{"compound": "KGeF3", "space_group": "P21/m, No. 11", "system": "(1 0 0) facet, 13.5-Å-thick slab", "method": "HSE06 hybrid DFT", "ionization energy [eV]": 5.8}
{"compound": "potassium copper hydride KCuH2", "space_group": "C2/m, No. 12", "system": "(1 1 0) facet, 12.5-Å-thick slab", "method": "DFT (PBEsol)", "ionization energy [eV]": 3.2}
{"compound": "SrCsSbBr6", "space_group": "P312, No. 149", "system": "(11-20) facet, 15.2-Å-thick slab", "method": "r2SCAN meta-GGA", "remark": "doubtful: the cells may differ in a second way, such as a distortion that only some of them made, so their differences needn't come from the stated change", "ionization energy [eV]": 6.5}
{"compound": "lanthanum palladium nickel antimonide La2PdNiSb2", "space_group": "P-6m2, No. 187", "system": "(11-20) facet, 6.7-Å-thick slab", "method": "vdW-DF2", "ionization energy [eV]": 4.1}
{"compound": "rubidium silver niobium sulfide Rb2AgNbS4", "space_group": "Fddd, No. 70", "system": "(0 1 0) facet, 16.9-Å-thick slab", "method": "HISS+SOC", "ionization energy [eV]": 5.8}
{"compound": "YHSe2", "space_group": "P21/m, No. 11", "system": "two-dimensional (2D) nanosheet, 1L", "method": "rVV10", "ionization energy [eV]": 6.0}
{"compound": "tin fluoride SnF3", "space_group": "Fm-3m, No. 225", "system": "(0 0 1) facet, 8.7-Å-thick slab", "method": "DFT-LDA", "ionization energy [eV]": 8.4}
{"compound": "MgHg2Se3", "space_group": "Imm2", "system": "(100) surface, 6.5 Å film", "method": "HSE06 hybrid DFT", "ionization energy [eV]": 6.1}
{"compound": "InS", "space_group": "R-3m", "system": "sheet, 1 layer", "method": "r2SCAN+D3(BJ)", "ionization energy [eV]": 6.6}
{"compound": "Zn6S5Se", "space_group": "C2, No. 5", "system": "(1 0 0) facet, 5.7-Å-thick slab", "method": "DFT (PBEsol)", "ionization energy [eV]": 5.9}
{"compound": "ordered In0.5Ga0.5F3", "space_group": "R-3, No. 148", "system": "(11-20) facet, 5.2-Å-thick slab", "method": "GAM", "ionization energy [eV]": 9.7}
{"compound": "lithium beryllium arsenide LiBeAs", "space_group": "P63mc, No. 186", "system": "(11-20) facet, 9.6-Å-thick slab", "method": "EV93", "ionization energy [eV]": 3.6}
{"compound": "ThRhSb", "space_group": "F-43m", "system": "(110) surface, 7.0 Å film", "method": "HSE06 hybrid DFT", "ionization energy [eV]": 3.5}
{"compound": "rubidium palladium phosphide Rb2PdP2", "space_group": "Cmcm, No. 63", "system": "(1 0 0) facet, 13.0-Å-thick slab", "method": "HSEsol", "ionization energy [eV]": 2.7}
{"compound": "strontium yttrium fluoride SrY2F8", "space_group": "C2, No. 5", "system": "(0 0 1) facet, 15.4-Å-thick slab", "method": "r2SCAN meta-GGA", "ionization energy [eV]": 8.4}
{"compound": "CaAl2Si2-type BaMg2As2", "space_group": "P-3m1", "system": "(11-20) surface, 13.4 Å film", "method": "r2SCAN meta-GGA", "ionization energy [eV]": 4.2}